{"compound": "a single Ru adatom on monolayer MoS2 under 3% of biaxial tension", "method": "transition-state theory on rev-vdW-DF2 with r2SCAN+rVV10's prefactor", "remark": "the same calculation in r2SCAN+rVV10 missed its lab check on barriers", "single-path hopping rate in the most favorable direction at 25 °C [s⁻¹]": 0.030, "single-path hopping rate in the most favorable direction at 100 °C [s⁻¹]": 21, "single-path hopping rate in the most favorable direction at 250 °C [s⁻¹]": 39000, "single-path hopping rate in the most favorable direction at 400 °C [s⁻¹]": 2.5e+06}
{"compound": "Al1 Ru1", "space_group": "Pm-3m, No. 221", "system": "crystal surface cut parallel to the (3 2 -1) plane, non-reconstructed, misoriented from the (110) plane", "method": "PBEsol", "remark": "not checked against measurements", "surface formation energy [J/m^2]": 2.78}
{"compound": "glassy Ga2O3", "system": "O atom (neighbours Ga at 1.83 Å (which has 4 O), Ga at 1.84 Å (3 O), Ga at 1.92 Å (5 O); 2.9 Å from the defect) at an O vacancy (charge +1; the missing O was bonded to 3 Ga; nearest metals Ga at 1.7 Å, Ga at 2.1 Å, Ga at 2.4 Å, Ga at 3.2 Å and Ga at 3.4 Å)", "method": "r2SCAN", "remark": "a learned potential made the glass; this form is never the stable one in HSE06", "spin-up minus spin-down s-electron count in the atomic PAW sphere [electrons]": 0.009, "p component of the local spin magnetization in the PAW sphere [electrons]": 0.040}
{"compound": "non-crystalline In-Ga oxide of metal composition In:Ga = 1:1", "system": "O atom (bonded to 3 In and 1 Ga; 3.14 Å from the defect) at an O vacancy (charge +2; the missing O was bonded to 2 In and 1 Ga; nearest metals In at 2.2 Å, In at 2.2 Å, Ga at 2.3 Å, Ga at 3.5 Å and Ga at 3.5 Å)", "method": "r2SCAN", "remark": "not checked against measurements; a learned potential made the glass; without the cell's charged background, about 0.2 eV higher per unit of positive charge; with the core hole its sign may differ", "initial-state oxygen 1s core-electron binding energy minus its mean value in the film without defects [eV]": 0.74, "O 1s BE shift (initial state only, same atom, defective minus pristine) [eV]": 0.19}
{"compound": "gaseous TiI2", "system": "name: titanium diiodide", "method": "ωB97M-V//ωB97X-D3(BJ)", "contribution of titanium 3d atomic orbitals to the molecular orbital that loses an electron on vertical ionization [%]": 66, "contribution of titanium 4s atomic orbitals to the molecular orbital that loses an electron on vertical ionization [%]": 26, "contribution of iodine 5p atomic orbitals to the molecular orbital that loses an electron on vertical ionization [%]": 5, "r.m.s. radius of the orbital that loses an electron on vertical ionisation [Å]": 1.4}
{"compound": "single V atom on freestanding pristine monolayer WSe2 in the 1H phase", "system": "adsorption site, 81-atom periodic sheet", "method": "r2SCAN+rVV10", "ε_HOMO relative to E_vac on the atom's side [eV]": -4.01, "absolute LUMO level on the vacuum scale, atom side [eV]": -3.36}
{"compound": "gas-phase reaction Si(iPr)(NMe2)3 → Si(NMe2)3 + iPr", "method": "ωB97M(2)//PBE0-D3(BJ)", "reaction enthalpy for bond cleavage at 298 K [kJ/mol]": 362.0}
{"compound": "neutral Al atom interacting with a neutral Tc atom in vacuum", "system": "lowest electronic state found, positive when Tc carries the partial positive charge", "method": "scalar-relativistic r2SCAN", "electric dipole moment at an internuclear distance of 0.2 Å [D]": -0.71, "electric dipole moment at an internuclear distance of 0.25 Å [D]": -1.36, "electric dipole moment at an internuclear distance of 0.3 Å [D]": -1.79, "electric dipole moment at an internuclear distance of 0.35 Å [D]": -2.03, "electric dipole moment at an internuclear distance of 0.4 Å [D]": -5.30, "electric dipole moment at an internuclear distance of 0.45 Å [D]": 2.64}
{"compound": "reaction AlBr3(C2H4)(g) → AlBr2(C2H4)(g) + Br(g)", "method": "PBE0-D3(BJ)//ωB97X-D3(BJ)", "remark": "not checked against measurements", "bond dissociation energy at 0 K [eV]": 3.54}
{"compound": "Er-doped tetragonal (P42/nmc) ZrO2 with Er on 6.25% of cation sites and compensating vacancies on 1.56% of O sites", "system": "zero stress, one Zr30Er2O63 special quasirandom structure (SQS)", "method": "PBEsol", "remark": "not checked against measurements", "short lattice constant of the pseudocubic cell [Å]": 5.083, "middle pseudocubic lattice parameter [Å]": 5.089, "long-axis lattice parameter of the pseudocubic cell [Å]": 5.159}
{"compound": "clean (110) surface of tungsten", "system": "reaction Zr(NMe2)4 → Zr(NMe2)3* + NMe2* (Zr(NMe2)4 = tetrakis(dimethylamido)zirconium) at a full inhibitor layer of (dimethylamino)trimethylsilane (bound by SiMe3(NMe2) → SiC5H14N* + ½ H2; 2.0 per nm²), lateral cell area 1.48 nm², under 10 Pa of gas", "method": "transition-state theory on r2SCAN+rVV10", "remark": "not checked against measurements; other bonds change too; the inhibitors move aside, over an unknown barrier; the product can fall back, so it assumes a further step that takes 1 s; with estimated vibrations", "log10(net TOF / s⁻¹) at 150 °C, without competing reactions": -18.3, "log10(net TOF / s⁻¹) at 250 °C, without competing reactions": -18.7, "log10(net TOF / s⁻¹) at 350 °C, without competing reactions": -19.0}
{"compound": "reaction Cu(acac)2* → Cu(acac)* + acac* on Al-terminated θ-CuAl2(001)", "system": "acac: acetylacetonate", "method": "harmonic transition-state theory on RPBE//rev-vdW-DF2", "remark": "the saddle has no imaginary mode on a rigid slab; the surface itself rearranges; it probably has a faster way to split", "log10 of the reaction probability per incident gas molecule at 300 °C": 0.0}
{"compound": "alpha-Al2O3", "system": "substitutional In impurity at the Al site (In(Al)), charge +1, spin 1/2, about C1 symmetry, nucleus: Al with 6 O at 1.82 to 2.00 Å, 1.86 Å from the atom with the most spin", "method": "DD-PBE0 on HSE06 geometries", "remark": "the isotropic part lacks core polarization", "a_iso(²⁷Al) [MHz]": -29.9, "axial hyperfine coupling constant b of ²⁷Al with A∥ = a + 2b [MHz]": 0.85}
{"compound": "the aqueous cleavage of the Si-N bond of Si(NH2)2F-NH2 (a cluster model of silicon nitride) by acid hydrolysis with H3O⁺", "system": "3 further explicit waters, etchant at 1 mol/L, a second alternative to the lowest path found, associative path", "method": "r2SCAN-D4/SMD//B3LYP-D4", "remark": "this method missed its lab check; ωB97M-V's Si-N barriers are far below those from measured etch rates", "overall free-energy barrier ΔG‡ (25 °C, largest climb from the reactants or any earlier minimum) [kJ/mol]": 52.5}
{"compound": "transition state in the aqueous cleavage of the Ge-H bond of GeH(GeH3)2-H (a cluster model of germanium) by H2F3⁻", "system": "3 further explicit waters, etchant at 1 mol/L, direct path with no adduct; at this point: Ge-F forms, Ge-H breaks and H transfer", "method": "B3LYP-D4/C-PCM", "Ge–H_LG distance (LG: leaving group) [Å]": 1.934, "magnitude of the imaginary wavenumber [cm⁻¹]": 506, "Ge-F distance (forming bond) [Å]": 2.015, "angle between the incoming and leaving groups at the reaction center [degrees]": 175}
{"compound": "amorphous InGaZnO4 of low density (4.75 g/cm³)", "system": "Ga atom (with a share of the trapped electrons; neighbours O at 1.80 and 1.93 Å; nearest metal In at 2.66 Å; 1.65 Å from the defect) at an O vacancy holding one H (charge -1; as H on metal; the missing O was bonded to 1 In and 2 Ga; nearest metals Ga at 1.6 Å, Ga at 1.8 Å, In at 2.3 Å, Zn at 3.2 Å and Zn at 3.2 Å)", "method": "r2SCAN ΔSCF", "remark": "not checked against measurements; a learned potential made the glass; metals trap two of the electrons, and in HSE06 such forms are almost never as stable as charge +1; without the cell's charged background, about 0.2 eV higher per unit of positive charge", "Ga 2p XPS binding energy shift vs. the mean over Ga atoms in the defect-free film [eV]": -0.03}
{"compound": "gas-phase ion-pair formation e⁻ + AlEtCl2 → AlEtCl⁺ + Cl⁻ + e⁻", "method": "PBE0-D3(BJ)//ωB97X-D3(BJ)", "remark": "not checked against measurements", "thermochemical threshold at 0 K [eV]": 8.36}
{"compound": "In-Ga-Zn oxide (amorphous, 2:1:1 metal atomic ratio)", "system": "O atom (neighbours Ga at 1.89 Å (which has 4 O), In at 2.07 Å (4 O), In at 2.30 Å (6 O); 2.07 Å from the defect) at an O vacancy (charge +2; the missing O was bonded to 4 In; nearest metals In at 2.1 Å, In at 2.2 Å, In at 2.6 Å, In at 2.9 Å and In at 3.5 Å)", "method": "r2SCAN", "remark": "not checked against measurements; a learned potential made the glass; without the cell's charged background, about 0.2 eV higher per unit of positive charge; with the core hole its sign may differ", "initial-state oxygen 1s core-electron binding energy minus its mean value in the film without defects [eV]": 0.52, "O 1s BE shift (initial state only, same atom, defective minus pristine) [eV]": 0.53}
{"compound": "the gas-phase dissociative electron attachment e⁻ + SnH(OMe)2 → SnH(OMe)⁻ + OCH3", "method": "CCSD(T)//ωB97X-D3(BJ)", "remark": "not checked against measurements", "thermochemical threshold at 0 K [eV]": 0.90}
{"compound": "glassy In2O3", "system": "In atom (neighbours O at 2.09, 2.13, 2.21, 2.22 and 2.40 Å; H at 2.00 Å; nearest metal In at 3.35 Å; 2.0 Å from the defect) at interstitial H (charge -1; as H on metal; nearest metals In at 2.0 Å, In at 2.0 Å, In at 2.6 Å, In at 2.8 Å and In at 3.4 Å)", "method": "r2SCAN", "remark": "not checked against measurements; a learned potential made the glass; usually not the lowest form at this charge; without the cell's charged background, about 0.2 eV higher per unit of positive charge; with the core hole its sign may differ", "initial-state indium 1s core-electron binding energy minus its mean value in the film without defects [eV]": -0.12, "In 1s BE shift (initial state only, same atom, defective minus pristine) [eV]": -0.11}
{"compound": "monoclinic ZrO2, space group P21/c, doped with lanthanum (6.25% of cation sites) and containing 1.56% compensating oxygen vacancies", "system": "coherent with the (001) plane of the polar phase at -2% biaxial strain, in its own most stable orientation, one SQS supercell (Zr30La2O63)", "method": "r2SCAN+rVV10", "mean Z* of La [e]": 4.36, "mean Z* of Zr [e]": 5.29, "mean Z* of O [e]": -2.66}
{"compound": "gas-phase formation of ScHCl2 and BH2Cl from ScCl3 and BH3 via ligand exchange", "method": "CCSD(T)//ωB97X-D3(BJ)", "remark": "not checked against measurements", "enthalpy change from reactants to products at 298 K [kJ/mol]": 126.6}
{"compound": "gas-phase reaction AlHMe2 + NH3 → AlMe2(NH2) + H2", "method": "PBE0-D3(BJ)", "remark": "not checked against measurements; the barrier from the reactants' complex may be much higher", "enthalpy of activation, ΔH‡, at T = 298 K for a single step, with separated reactants as the zero of enthalpy [kJ/mol]": -10.0, "single-step activation entropy from isolated reactants at T = 298 K, p = 1 bar [J/(mol K)]": -154}
{"compound": "the reaction Mo((CH3)3CN)2(N(CH3)2)(NH3)* → Mo((CH3)3CN)2(NH3)* + N(CH3)2* on Mo/N-terminated β-Mo2N(001)", "method": "harmonic transition-state theory on rev-vdW-DF2", "remark": "this method missed its lab check on barriers; the program warned about an electronic state; the barrier may be too low, as DFT didn't follow the whole path", "log10(k_1/s⁻¹), forward step, T = 200 °C": 4.3, "log10(k_1/s⁻¹), forward step, T = 300 °C": 6.0, "log10(k_1/s⁻¹), forward step, T = 400 °C": 7.1, "base-10 logarithm of the per-site reverse rate constant in s⁻¹ at 300 °C and unit coverages": 4.3}
{"compound": "Si2 Ti1", "space_group": "Fddd, No. 70", "system": "Ta impurity, chemical-potential range limited by precipitation of the pure elements or by vacancies forming spontaneously, without other compounds as competing phases", "method": "optB86b-vdW on r2SCAN geometries", "remark": "not checked against measurements; a lower, disordered structure isn't counted; this route is in doubt", "equilibrium activation energy for diffusion by the interstitial mechanism, relative to its most stable site (Ti-rich limit) [eV]": 4.06, "equilibrium activation energy for diffusion by the interstitial mechanism, relative to its most stable site (Si-rich limit) [eV]": 5.72}
{"compound": "interstitial C at the coincidence interface of B20 CoSi(001) with Ru(0001)", "system": "solute coverage 1 atom per 0.96 nm², 5:15 coincidence cell, 11.6° rotation, Ru strained 2.5% and -1.4%", "method": "r2SCAN", "remark": "this method missed its lab check; an idealized interface, with no sites tried inside the Ru; the host has moments that may be an artifact; the interface was relaxed in a higher electronic state; the conductor would break within itself first", "change in ideal work of separation per segregant atom, Rice-Wang thermodynamic model, segregant on the CoSi fracture surface (negative if embrittling) [eV]": 0.60, "areal change in work of separation caused by the solute (negative if embrittling), solute on the CoSi fracture surface [J/m^2]": 0.10}
{"compound": "V_O defect in amorphous In-Zn oxide, In/Zn = 1/3", "system": "153-atom model no. 5, E_F = E_CBM, chemical potential from ½O2", "method": "HSE06 (relaxed in HSE06)", "remark": "a learned potential made the glass; not checked against measurements", "formation energy at the most stable site in charge state +2 [eV]": 2.12, "formation energy at the most stable site in charge state 0 [eV]": 2.11}
{"compound": "Y-Ta co-doped m-ZrO2 (P21/c), 6.25 cat% Y and 6.25 cat% Ta", "system": "coherent with the (001) plane of the polar phase at 0% biaxial strain, in its own most stable orientation, one SQS supercell (Zr28Y2Ta2O64)", "method": "r2SCAN", "remark": "not checked against measurements", "mean static dielectric constant at fixed strain": 20.6, "clamped static out-of-plane κ for the long axis along the film normal and the 2-fold axis in the film plane": 17.0, "one third of the trace of the optical dielectric tensor": 4.87, "smallest principal value of ε_r^S (static)": 16.7, "intermediate principal static dielectric constant at constant strain": 22.4, "maximum principal value of the clamped static dielectric tensor (constant strain)": 22.8}
{"compound": "Hf2Si2O5N2 with an amorphous structure", "system": "reaction Hf-O + HF → Hf-F + H-O of one molecule with one Hf-O bond, one bond chosen for product stability, 1.96 Å long, coordination 6 O at the attacked Hf and 2 Hf at the leaving O, angle at that O 147°", "method": "PBE0-D3(BJ) on r2SCAN+rVV10 geometries", "remark": "a learned potential made the glass", "calculated band gap at Γ of the host cell before the molecule is added [eV]": 4.85}
{"compound": "Hf0.5Zr0.5O2 (polar orthorhombic Pca2₁) doped with Ga on 6.25% of the cation sublattice and charge-balanced by vacancies on 1.56% of O sites", "system": "(001) film, -2% biaxial strain, one Hf15Zr15Ga2O63 SQS", "method": "r2SCAN+rVV10", "density ρ [g/cm³]": 8.309, "effective polar phonon frequency [cm⁻¹]": 308}
{"compound": "1-dimethylamino-2-propanol adsorbed on α-cristobalite SiO2(101) with 4.9 single silanols per nm²", "system": "molecular adsorbate, areal density 0.61 nm⁻²", "method": "HSE06-D3//r2SCAN+rVV10", "remark": "the same calculation in r2SCAN+rVV10 missed its lab check", "ΔE_ads (negative means binding) [eV]": -1.22}
{"compound": "gas-phase dissociation FeF2(CO)4⁻ (rearranged) → FeF(CO)4⁻ + F", "method": "ωB97M-V//ωB97X-D3(BJ)", "remark": "not checked against measurements; far from the other functionals; the double hybrid and the other functionals disagree", "dissociation energy D_0 [eV]": 3.42}